Simulation summary

formula; symmetry; case; method; remark; result
B-Ta2O5; -; Cl interstitial; DFT (r2SCAN); -; "Bader charge of the Cl atom in charge state +1 0.21 e; Bader charge of the Cl atom in charge state -1 -0.59 e"
an adatom of Cl on free-standing monolayer GaS; -; -; hybrid DFT (HSE06); such sites, shapes and spins missed their lab check; "Bader charge of the Cl atom in charge state 0 -0.59 e; total spin moment, charge state -1 0.0 Bohr magnetons; nearest-neighbor Cl–Ga distance in charge state -1 2.19 Å; vertical distance of Cl above the outermost atomic plane, charge -1 2.75 Å; Bader charge of the Cl atom in charge state -1 -0.63 e"
cubic Y2O3; Ia-3, #206; Cl at the O position; DFT (r2SCAN); -; Bader charge of the Cl atom in charge state +1 -0.78 e
α-Al2O3; -; Cl interstitial; DFT (r2SCAN); this charge state isn't settled; Bader charge of the Cl atom in charge state +5 1.99 e
2H-MoTe2; P63/mmc; Cl on Te's site; r2SCAN+rVV10; -; Bader charge of the Cl atom in charge state +1 -0.61 e
zeta-Nb2O5; -; Cl at the O position, on the 8f site with 2 Nb neighbours at a mean 1.94 Å; DFT (r2SCAN); -; Bader charge of the Cl atom in charge state +1 -0.57 e
ScAl7N8; Cm; Cl on N's site, an ordered alloy, on the 2a site with 4 Al neighbours at a mean 1.94 Å; DFT (r2SCAN); -; "Bader charge of the Cl atom in charge state +2 -0.98 e; Bader charge of the Cl atom in charge state 0 -1.10 e; Bader charge of the Cl atom in charge state -1 -1.14 e"
Si2CN4; Aea2, #41; Cl interstitial; DFT (r2SCAN); -; "Bader charge of the Cl atom in charge state +1 0.05 e; Bader charge of the Cl atom in charge state 0 -0.33 e; Bader charge of the Cl atom in charge state -1 -0.44 e"
Si2ON2; Cmc21; Cl on O's site; DFT (r2SCAN); this charge state isn't settled; Bader charge of the Cl atom in charge state -2 -0.79 e
YAG (Al5Y3O12); -; Cl interstitial; DFT (r2SCAN); this charge state isn't settled; "Bader charge of the Cl atom in charge state +3 0.03 e; Bader charge of the Cl atom in charge state +1 0.05 e"
InSb; -; Cl at the Sb position; r2SCAN+rVV10; -; Bader charge of the Cl atom in charge state +2 -0.70 e
ZnSe; -; Cl interstitial; DFT (r2SCAN); -; "Bader charge of the Cl atom in charge state +1 -0.47 e; Bader charge of the Cl atom in charge state -1 -0.70 e"
Al3YN4; Cm, #8; Cl at the N position, an ordered alloy, on the 2a site with 4 Al neighbours at a mean 2.02 Å; DFT (r2SCAN); -; Bader charge of the Cl atom in charge state +2 -0.95 e
alpha-AlF3; R-3c; interstitial Cl; DFT (r2SCAN); the guest may have taken a host atom's site; "Bader charge of the Cl atom in charge state +3 1.39 e; Bader charge of the Cl atom in charge state -1 -0.80 e"
ceria (CeO2); Fm-3m, #225; Cl at the O position; DFT (r2SCAN); -; Bader charge of the Cl atom in charge state +1 -0.60 e
3R-MoS2; R3m; Cl on S's site, on the 3a site with 3 Mo neighbours at a mean 2.40 Å; r2SCAN+rVV10; -; "Bader charge of the Cl atom in charge state +1 -0.50 e; Bader charge of the Cl atom in charge state 0 -0.54 e"
cubic TiSrO3; Pm-3m, #221; Cl interstitial; DFT (r2SCAN); the guest may have taken a host atom's site; "Bader charge of the Cl atom in charge state +1 -0.71 e; Bader charge of the Cl atom in charge state -1 -0.71 e"
Cl on N's site in a stack of orthorhombic Hf0.5Zr0.5O2 between TiN(111) electrodes with 5.6 more O per nm²; -; 0.9 Å inside the electrode from interface 1, at a site bonded to 6 Ti, 6.3×10¹³ per cm²; DFT (PBEsol); one site in one model; chlorine Bader charge -0.87 e
AlSb; -; Cl at the Sb position; r2SCAN+rVV10; -; "Bader charge of the Cl atom in charge state +2 -0.91 e; Bader charge of the Cl atom in charge state 0 -0.96 e; Bader charge of the Cl atom in charge state -2 -0.94 e"
Si; -; Cl interstitial; DFT (r2SCAN); may be far off, from a poor partition; Bader charge of the Cl atom in charge state +1 -0.93 e
cubic BAs; F-43m; Cl on As's site; DFT (r2SCAN); this charge state isn't settled; Bader charge of the Cl atom in charge state 0 -0.69 e
c-In2O3; -; Cl interstitial; DFT (r2SCAN); -; "Bader charge of the Cl atom in charge state +3 0.73 e; Bader charge of the Cl atom in charge state +1 0.12 e; Bader charge of the Cl atom in charge state 0 -0.48 e; Bader charge of the Cl atom in charge state -1 -0.63 e"
cristobalite-like GeSe2; I-42d, #122; Cl interstitial; r2SCAN+rVV10; -; "Bader charge of the Cl atom in charge state +1 -0.51 e; Bader charge of the Cl atom in charge state -1 -0.63 e"
anosovite-type Ta3N5; -; Cl at the N position, on the 8f site with 3 Ta neighbours at a mean 2.01 Å; DFT (r2SCAN); -; Bader charge of the Cl atom in charge state +2 -0.67 e